First-principles data

NaMnBi (space group P4/nmm, tetragonal), As replacing Bi (As_Bi), 1 in 8 | PBEsol | cell parameter a 4.363 angstrom | c 7.503 angstrom | doped-site bond distance d_avg, averaged over the 4 nearest neighbours 2.504 angstrom | ΔV/V (per-atom volumes) -2.735 %
Heusler HfPd2Sn | LDA | DOS near E_F (about ±0.2 eV) 0.411 states/eV per atom | ⟨v_F⟩ 5.290 10⁵ m/s
MgNiP (space group P4/nmm), (100) surface, 9.4 Å film | PBEsol+DMFT | max. long-lived d moment (PM state) 0.105 μB | instantaneous d-shell moment (maximum over sites) 0.959 μB | mass enhancement factor 1.240
TaNb2VN4 (space group P-6m2) | HSE06 (remark: doubtful: it includes the strain energy of another functional's geometry) | formation enthalpy -1.25 eV atom⁻¹